Calculated properties

crystal & symmetry & system & method & remark & result \\
\hline
the aqueous cleavage of the Si-O bond of Si(OH)3-OH by H3PO4 & - & no further explicit waters, etchant at 1 mol/L, associative path & PBE0-D3(BJ)/SMD//B3LYP-D4 & this method missed its lab check; the change with temperature is unreliable & log10 of the reaction rate per bond in 1/s from the Eyring equation at 80 °C with 1 M etchant 3.2; log10 of the reaction rate per bond in 1/s from the Eyring equation at 160 °C with 1 M etchant 3.3 \\
Hf₀.₅Zr₀.₅O₂ (orthorhombic, (100) orientation) on SiO₂ (amorphous) & - & Si atom (bonded to 4 O at 1.56 to 1.87 Å; 1.6 Å from the defect's centre; 4.6 Å into the amorphous SiO2 from the interface) at an O vacancy (charge +2; 5.7 Å into the amorphous SiO2 from the interface) in a stack & HSE06 ΔSCF & atoms' shifts narrowly missed their lab check; one small model of the interface; the alloy is an ordered stand-in; includes a wider rearrangement of the stack; the frozen core made Si's shifts 12% too large in test molecules & Si 2p core-level shift relative to the same atom in the defect-free structure 1.94 eV \\
single Ag atom adsorbed at a close-packed step of V(110) & - & - & transition-state theory on RPBE with PBEsol's prefactor & the same calculation in r2SCAN+rVV10 missed its lab check on barriers & downhill hop rate across the step edge, per path, 25 °C 1000 s⁻¹; downhill hop rate across the step edge, per path, 100 °C 70000 s⁻¹; downhill hop rate across the step edge, per path, 250 °C 9e+06 s⁻¹; downhill hop rate across the step edge, per path, 400 °C 1.3e+08 s⁻¹ \\
Te-site-doped 2H-MoTe₂ (P63/mmc) with an atomic ratio As/(Te + As) of 1.56% (4.1×10²⁰ cm⁻³) & - & bulk layered crystal, periodic array of neutral dopants, at the undoped r2SCAN+rVV10 lattice, no spin-orbit coupling & LAK on r2SCAN+rVV10 geometries & the same calculation in HSE06 missed its lab check & calculated carrier-induced bandgap shift at matched hole density (undoped host, uniform neutralising background) 0.000 eV \\
anion-substituted t-phase HfO₂ (P42/nmc) with 1.56% N and 1.56% H on anion sites & - & stress-free, Hf32O62NH cell & PBEsol & the same calculation in r2SCAN+rVV10 missed its lab check & energy above the polar orthorhombic phase (Pca2_1) 72.5 meV per formula unit \\
gas-phase dissociative electron attachment e⁻ + CoCp(NMe3) → Co(NMe3) + Cp⁻ & - & - & B2GP-PLYP-D3(BJ)//ωB97X-D3(BJ) & not checked against measurements & thermodynamic energy threshold E_thr at 0 K 2.05 eV \\
bare (110) surface of RuO₂ & - & ordered monolayer of the thiol C4H10S (R-SH → RS* + H*, R = butyl, H* on a surface anion), 2.55 molecules per nm², 1 per cell & optB88-vdW on rev-vdW-DF2 geometries & not checked against measurements; r2SCAN+rVV10's magnetism here may be an artefact; noisy by about 0.05 eV & bare-substrate work function 5.75 eV \\
W & Pm-3n & Si migration by the interstitial mechanism & optB86b-vdW on r2SCAN geometries & not checked against measurements & dissolution energy of Si at the rate-limiting saddle point (reference: bulk silicon) 5.28 eV \\